Computed values

According to DD-PBE0 on HSE06 geometries, substitutional Os on the Al site (OsAl) in wurtzite AlN (P6_3mc) (charge 0, spin 1/2, about Cs symmetry, nucleus: Al with 4 N at 1.85 to 1.89 Å, 3.26 Å from the atom with the most spin, mean of 2 alike) has an e²qQ/h of ²⁷Al of -2.45 MHz and a spin-up minus spin-down electron count in the atom's Voronoi cell of 0.019 electrons.